Computed values

Formula, Space group, Method, Real dielectric function ε1(633 nm), Im(ε) at 633 nm
MoNb4Ta2, "P-1, #2", r2SCAN, -3.2, 20
AuNb4, "Fmmm, #69", r2SCAN, -9.0, 22
GaInIr, "Pnma, #62", r2SCAN, 0.39, 17
ZnRhSr, "Pnma, #62", r2SCAN, -0.24, 17
Al2Co2Ge, "P-3m1, #164", r2SCAN, 2.8, 13
Zn4Pt15Pd, "P4/mmm, #123", r2SCAN, -14, 22
Mg4La3Sr, "Pmmm, #47", r2SCAN, -6.1, 16
In3Ag2La2, "Cmcm, #63", r2SCAN, -2.2, 20
AgPt4Ca2Sb3, "P-4m2, #115", r2SCAN, -2.3, 10
Ag6Sc2Y, "C2/m, #12", r2SCAN, -0.78, 16
In3Pd2RhLa3, "P-62m, #189", r2SCAN, -0.80, 14
Cr3Mo3Si2, "R32, #155", r2SCAN, 4.3, 39
Ba2ZnGe2, C2/m, r2SCAN, 7.7, 14
Ca7Al3N2, Cmmm, r2SCAN, 5.5, 9.1
Zn3IrCa2, "R-3m, #166", r2SCAN, -9.6, 17
Ca2PtGe2, C2/m, r2SCAN, 7.4, 13
NbV2Al4, I4/mmm, r2SCAN, 13, 22
YAu2Si, Pnma, r2SCAN, 6.0, 21
Ga12PtY4, "Im-3m, #229", r2SCAN, -5.3, 26
SnLi5As3, "C2/c, #15", r2SCAN, 6.4, 6.2
Ti2ScN2, "Immm, #71", r2SCAN, 1.7, 14
Zn2Rh5Hf, "I4/mmm, #139", r2SCAN, -3.0, 33
Sr2MgAg3Zn4, P-4m2, r2SCAN, -17, 9.2
AuRhTa, "Imm2, #44", r2SCAN, 21, 13
AgPt2Zr2, "P4/mbm, #127", r2SCAN, 0.90, 15
Cu3NiMg4, "P4/mmm, #123", r2SCAN, -14, 22
Pt4BaB4, "I4/m, #87", r2SCAN, 0.12, 18
AuCaSr2N, "P4/mmm, #123", r2SCAN+rVV10, 0.87, 3.3
Ir5La2Si4, "Fmmm, #69", r2SCAN, 1.8, 14
PtHf2N, "Cmcm, #63", r2SCAN, 3.7, 16
MgZr2Zn, Cm, r2SCAN, -0.55, 24
Ir3MgP2, "C2/m, #12", r2SCAN, 8.7, 19